Simulation summary

Q: What does HSE06, as a correction to r2SCAN give for the (110) facet of lead lutetium tantalate (Pb2LuTaO6) (Fm-3m) (remark: about 0.7 eV less on a face of like energy; the crystal distorts in a learned potential)?
A: The electron affinity (EA) from the HSE06 hybrid functional is 2.90 eV and the HSE06 ionisation potential (IP) for the lowest-energy facet is 6.38 eV.

Task: estimate the DFT (r2SCAN) result for Sr3Pd2P3 (Cmcm).
Answer: K0 68 GPa

Q: What does G0W0 with spin-orbit coupling give for Cd7Zn8SnSe8S8 (P1)?
A: The calculated Eg is 1.48 eV.

Task: estimate the derived from HSE06, and from the study of self-trapping (r2SCAN, with the carrier's self-interaction removed), with any spin-orbit correction result for Hf3O3N2 (Cmcm).
Answer: calculated band gap (including any spin-orbit correction) minus the self-trapped hole level depth 3.85 eV

Task: estimate the DFT (r2SCAN) result for LaIrSb (Pnma).
Answer: calculated density 10.72 g/cc, signed distance to the hull of all other phases (positive above) 43 meV/atom, cohesive energy 5.51 eV per atom and total DOS at the Fermi energy 0.57 per eV per atom

Q: What does r2SCAN+U give for Mn16O31F (Fmm2)?
A: The mean atomic volume is 9.4 Å3/atom.

Task: estimate the DFT (r2SCAN) result for Cu4Au3Al(110) surface (P4/mmm).
Answer: work function 4.63 eV

Task: estimate the r2SCAN's harmonic phonons, and in part a learned potential's expansion of a structure that it relaxed and DFT didn't result for rock salt strontia (Fm-3m).
Answer: zero-point renormalization of the band gap (r2SCAN phonons) -352 meV, band-gap shift ΔEg at 300 K from the static-lattice value, using r2SCAN phonons -397 meV and slope of Eg(T) near 300 K with phonons from r2SCAN -0.379 meV/K